DFT results

DFT-r2SCAN predicts that AuKRbSb (P2_1/m, No. 11) (in the RbKAuAs lattice) has a mean distance to the nearest neighbour of 3.046 Å and a mean distance from the Sb site to its 2 nearest neighbours of 2.639 Å.

DFT-PBEsol predicts that ZnPb4Se2Te3 (I-4m2) has a lowest optical phonon at the zone centre (negative if imaginary) of -27.56 cm⁻¹.

DFT (LDA) gives Cd4MgSe2Te3 (R3m, No. 160) (remark: doubtful: the gap is so narrow that the bands may be inverted) a mean electron mass of 0.06 electron masses.

DFT-HSE06 predicts that CuNiSn (P4_2/mmc, No. 131) (remark: without LO-TO splitting) has a top optical phonon of 270 cm⁻¹.